Computed values

| formula | case | functional | remark | result |
|---|---|---|---|---|
| Q³ α-cristobalite SiO2(101) surface (4.9 SiOH nm⁻²) | band of the antisymmetric deformation of CH3 bonded to N (8 modes per cell) at the reacting site after the step O-H* + HfCp(NMe2)3 → O-Hf(C5H5)(NMe2)2* + HNMe2, in-plane cell area of 1.6 nm² | PBEsol | not checked against measurements; the product may have lower forms; rough, from few k-points | IR intensity per cell summed over both in-plane directions 93 km/mol |
| hydroxylated α-Al2O3(0001), with 15.3 bridging OH per nm² | band of the bend of OH bonded to two Al and Hf (the 2nd highest in wavenumber of 3 such; one mode per cell) at the reacting site after the step O-H* + Hf(MeCp)2Me(OMe) → O-Hf(MeCp)2(OMe)* + CH4, 1.4 nm² cell | rev-vdW-DF2 | not checked against measurements; the product may have lower forms | infrared band strength per cell for out-of-plane polarisation 26 km/mol |
| (OH + H)/Si(100)-(2×1) with one pair on every dimer and all pairs oriented alike along the row | band of the bend of SiH bonded to three Si (2 modes per cell) at the reacting site before the step O-H* + HfCl4 → O-HfCl3* + HCl, in-plane cell area of 1.2 nm² | rev-vdW-DF2 | not checked against measurements | infrared band strength per cell for out-of-plane polarisation 0.2 km/mol |
| fluorinated β-Ga2O3(010), with 2.9 terminal F and 8.7 bridging F per nm² | band of the antisymmetric Ga-F stretch of F bonded to two Ga (mixed with the skeletal bend at Ga bonded to two F and three O; 4 modes per cell), in-plane cell area of 1.4 nm² | PBEsol | not checked against measurements | infrared band strength per cell for out-of-plane polarisation 54 km/mol |